DFT results

Calculations on Sn₃Ge₃S₂Te₄ in Cm with DFT-PBEsol yield a ΔE_f of -0.2 eV/atom.